Calculated properties

Sc2InAlN4 [P3m1], (11-20) surface, 3.5 Å film | PBE | calculated direct band gap: 1.755 eV
face-centered cubic nickel | r2SCAN | average DOS within approximately ±0.4 eV of the Fermi level: 1.204 states/eV per atom | spin polarization around the Fermi energy: -75.81 % | max. atomic spin moment ms: 0.716 μ_B; vs lab value: ordered moment = 0.6 μB (fcc, for Ni, 0 K, neutron diffraction)
PtBaSi3 [I4mm, no. 107], Rb incorporated on the Ba sublattice (Rb_{Ba}), on 1 of 5 sublattice sites | r2SCAN | a-axis lattice constant: 4.413 angstrom | lattice parameter c: 10.10 angstrom | ⟨d⟩ from the doped site to its 17 NNs: 3.373 angstrom | volumetric strain based on volume per atom: -0.282 %
NaLi7O4 [P-43m] | PBE | E_form: -1.72 eV atom⁻¹
cadmium(II) bromide, neutral missing Br atom (v_{Br}) in a sheet, 36-atom host supercell | PBE | out-of-plane distance between the outermost atoms: 3.292 angstrom | mean outward relaxation of the nearest neighbours around the defect: 0.012 angstrom | maximum host-atom displacement Δr_max: 0.149 angstrom
TiNiGeSi [Pmn21], (100) surface, 3.9 Å film | SevenNet-0 (machine-learned potential) | surface energy: 1.09 J/m²
ilmenite-type zinc metastannate [R-3, no. 148], (0001) surface, 14.3 Å slab | PBE | surface energy: 0.32 J/m²
VNb4Ta3N8 [Cm, no. 8], neutral missing Nb atom (Va_{Nb}) (site 2 of 4), 32-atom host supercell | PBEsol | average DOS within approximately ±0.4 eV of the Fermi level: 0.247 states/eV per atom